Computed values

Within PBEsol on HSE06 geometries, W_Hf-Sc_Hf in monoclinic hafnium oxide (P2_1/c) (charge 0, spin 1/2, about C1 symmetry, nucleus: O with 1 W at 1.92 Å and 2 Hf at 2.15 to 2.18 Å, 1.92 Å from the atom with the most spin) (remark: the sign means little, as η is near 1) is found to have a ¹⁷O quadrupole coupling constant of -2.17 MHz.
The point defect Te_O in monoclinic zirconia (P2_1/c) (charge +1, spin 1/2, on the O site with 3 Zr at a mean 2.09 Å, about C1 symmetry, nucleus: O with 3 Zr at 2.07 to 2.22 Å, 3.03 Å from the atom with the most spin) was studied in r2SCAN on HSE06 geometries (remark: this charge is never the stable one), where its ¹⁷O quadrupole coupling constant equals 1.19 MHz and its site spin magnetisation (Voronoi-cell integration) equals 0.021 electrons.